Formula & Functional & Remark & Closest Mo separation at the diffusion saddle point (lowest-barrier hop) [Å] & h_TS of the easiest hop (zero at the clean surface's outermost atom) [Å] & Bader charge at the saddle point of the lowest-barrier hop [e] & Adatom local spin magnetic moment, magnitude, by Hirshfeld analysis at the saddle of the minimum-barrier hop [Bohr magnetons] \\
\hline
single Mo adatom on the Mo_0.75Zr_0.25 surface alloy on Mo(110) (alloyed in the top layer only) & r2SCAN+rVV10 & the added element's arrangement is assumed & 2.20 & 1.64 & -0.24 & 0.67 \\